HSE predicts that Sr2AlNbO6 [Fm-3m] (-1% biaxial strain in the (001) plane) has a V/N of 12 Å^3/atom.
SG4 predicts that Ti2InO [P63/mmc] has a V/N of 14 Å^3/atom.
r²SCAN gives LaPtPdAu [Pmmm] a V/N of 20 Å^3/atom.
GGA-PBEsol gives GeSiW [Fdd2] a K0 of 209 GPa.